[DFT-r2SCAN] orthorhombic AgPt in Pmmn, (010) surface plane, 9.4-Å-thick slab (remark: doubtful: the cells may differ in a second way, such as a distortion that only some of them made, so their differences needn't come from the stated change): N(E) within ~0.2 eV of E_F = 0.557 states/eV per atom
[DFT-HSE06] eta-Mn3N2 in I4/mmm, (110) surface, 7.9 Å film (remark: not the ground state): N(E) within ~0.2 eV of E_F = 0.262 states/eV per atom, spin polarisation of the electronic states near the Fermi level = 12.64 %, highest spin magnetic moment among all atomic sites = 4.050 μ_B
[HISS] cubic BiZnCu in F-43m, (110) surface plane, 4.4-Å-thick slab (remark: doubtful): N(E) within ~0.2 eV of E_F = 0.162 states/eV per atom
[DFT-PBEsol] orthorhombic In6Mg5Sr in Cmmm, (010) surface plane, 7.1-Å-thick slab: N(E) within ~0.2 eV of E_F = 0.552 states/eV per atom
[DFT-r2SCAN] monoclinic GaInZn in C2/m: N(E) within ~0.2 eV of E_F = 0.324 states/eV per atom
[vdW-DF-cx] monoclinic Ga2In2S3Se3 in C2: N(E) within ~0.2 eV of E_F = 0.114 states/eV per atom
[DFT-HSE06] tetragonal Sn2InSe4 in I-42d, (110) surface plane, 3.5-Å-thick slab: N(E) within ~0.2 eV of E_F = 0.270 states/eV per atom
[DFT-r2SCAN] NbTaSi, slab model of the (110) surface, ~9 Å thick ({112} of the parent tetragonal lattice): N(E) within ~0.2 eV of E_F = 0.687 states/eV per atom
[DFT-HSE06] trigonal Zn2AuY3 in P-3m1, (10-10) surface plane, 13.0-Å-thick slab: N(E) within ~0.2 eV of E_F = 0.722 states/eV per atom
[TM] monoclinic Al3Ag5 in C2/m, (100) surface plane, 9.2-Å-thick slab: N(E) within ~0.2 eV of E_F = 0.332 states/eV per atom
[DFT-r2SCAN] hexagonal InRuLa in P-62m, (10-10) surface plane, 19.3-Å-thick slab: N(E) within ~0.2 eV of E_F = 0.590 states/eV per atom
[TASK] WC-type HfS: N(E) within ~0.2 eV of E_F = 0.054 states/eV per atom
[DFT (LDA)] rhombohedral Ni4Pt2Co in R3m: N(E) within ~0.2 eV of E_F = 1.509 states/eV per atom, spin polarisation of the electronic states near the Fermi level = -72.51 %, highest spin magnetic moment among all atomic sites = 1.765 μ_B
[DFT-PBEsol] rhombohedral BiAgSr in R-3m, (11-20) surface plane, 10.0-Å-thick slab: N(E) within ~0.2 eV of E_F = 0.267 states/eV per atom
[BEEF-vdW] tetragonal Ni2Ba3O6 in I4/mmm, (101) surface plane, 3.8-Å-thick slab: N(E) within ~0.2 eV of E_F = 0.471 states/eV per atom, spin polarisation of the electronic states near the Fermi level = 31.60 %, highest spin magnetic moment among all atomic sites = 0.766 μ_B
[DFT-PBEsol] Sc5PtAu4 in P4/mmm, (101) surface, 13.2 Å film: N(E) within ~0.2 eV of E_F = 0.759 states/eV per atom
[DFT-PBEsol] Heusler SnPd2Sc in Fm-3m, (110) surface plane, 11.5-Å-thick slab: N(E) within ~0.2 eV of E_F = 0.473 states/eV per atom
[rev-vdW-DF2] monoclinic MoSnSe3Te in Pm, atomically thin sheet, 1-layer: N(E) within ~0.2 eV of E_F = 0.437 states/eV per atom
[DFT-PBEsol] Mn5Fe2Ni3 in P4/mmm, (110) surface, 8.1 Å film (remark: doubtful): N(E) within ~0.2 eV of E_F = 0.879 states/eV per atom, spin polarisation of the electronic states near the Fermi level = 9.77 %, highest spin magnetic moment among all atomic sites = 3.692 μ_B
[optPBE-vdW] Cd4HgO5 in C2/m, (100) surface, 14.4 Å film: N(E) within ~0.2 eV of E_F = 0.114 states/eV per atom
[WC] tetragonal AgTi2Zr3 in P4/mmm, (110) surface plane, 10.8-Å-thick slab: N(E) within ~0.2 eV of E_F = 1.455 states/eV per atom
[DFT-r2SCAN] tetragonal Al5RhIr4 in P4/mmm, (110) surface plane, 8.5-Å-thick slab: N(E) within ~0.2 eV of E_F = 0.391 states/eV per atom
[DFT-r2SCAN] ZrTi2Fe3 in P4/mmm, (110) surface, 6.3 Å film (remark: doubtful): N(E) within ~0.2 eV of E_F = 0.868 states/eV per atom, spin polarisation of the electronic states near the Fermi level = -34.08 %, highest spin magnetic moment among all atomic sites = 2.475 μ_B
[HISS] trigonal Nb2CN in P3m1, (11-20) surface plane, 4.6-Å-thick slab: N(E) within ~0.2 eV of E_F = 0.355 states/eV per atom